{"formula": "InBBi2", "sg": "R3m", "case": "on the lattice of InBSb2", "xc": "DFT (LDA)", "calculated VBM–CBM gap [eV]": 0.00}